Calculated properties

DFT (LDA) run on Cu2AuS2 in I4/mmm, fixed AuAg2S2 cell finished: calculated band gap = 0.0 eV
PBEsol+U+D3(BJ) run on ULi4Na2O6 in P-3m1 finished: calculated band gap = 2.9 eV
HSE12 run on AlMnLa3S7 in P63, AFM, alternating (0001) planes finished: calculated band gap = 3.4 eV
TM run on AlCr2YO6 in R3, ordered, space group R3, 100% unlike pairs finished: calculated band gap = 1.9 eV
DFT (PBEsol) run on VMoCl6 in R-3 finished: calculated band gap = 0.0 eV
HISS run on In3TiSn2O6 in C2/c finished: calculated band gap = 0.0 eV
optB86b-vdW run on Ga2Pd4Mg3 in P-3m1, (0001) plane strained biaxially by +2.4%, remaining dimensions unchanged finished: calculated band gap = 0.0 eV
DFT (PBEsol) run on alpha-PbO2 in Pbcn, [100] axis strained uniaxially by -1.6% finished: calculated band gap = 0.0 eV [experimental value: unstrained PbO2 (β, P42/mnm): optical gap 1.7 eV]
revTPSS run on ZnPt5P in P4/mmm, 10 GPa finished: calculated band gap = 0.0 eV
r2SCAN50 run on CdClI in P21/m finished: calculated band gap = 5.9 eV
DFT (PBEsol) run on hafnon (HfSiO4), under biaxial strain of +1% in the (001) plane finished: calculated band gap = 5.4 eV [experimental value: unstrained HfSiO4 (amorphous): band gap 6.0 eV]
evGW@r2SCAN run on Ba3SrTaNbO9 in P3m1, +1% biaxial strain in the (0001) plane finished: calculated band gap = 5.5 eV
DFT (r2SCAN) run on Nb6InSn in Pm-3 finished: calculated band gap = 0.0 eV
PBEsol+D3 run on Hg8SeTe7 in R3m finished: calculated band gap = 0.0 eV
HSE06+D3(BJ) run on Nb4TeS7 in P3m1, strained +3.38% in shear between [11-20] and [0001] finished: calculated band gap = 0.0 eV
optB88-vdW run on Y2Rh6Al3B in P-6m2 finished: calculated band gap = 0.0 eV
vdW-DF3-opt1 run on NbHfPbBaO6 in I-4m2 finished: calculated band gap = 0.0 eV
hybrid DFT (HSE06) run on HgCd5Se3Te3 in P3m1 finished: calculated band gap = 0.7 eV
OFR2 run on Ga2Sc4O in I4/mmm finished: calculated band gap = 0.0 eV
mBJ run on CsAsS3 in Immm finished: calculated band gap = 2.6 eV
SOGGA11 run on CuGeSiP3 in Cc finished: calculated band gap = 0.0 eV
DFT (r2SCAN) run on ZnCdMg2Te4 in I-42m, under biaxial strain of +1% in the (001) plane finished: calculated band gap = 2.1 eV
GW (G₀W₀@r2SCAN) run on SnAg2MgS4 in P-42m finished: calculated band gap = 1.8 eV
DFT (PBEsol) run on Bi3Mg4Cs in P4/mmm finished: calculated band gap = 0.6 eV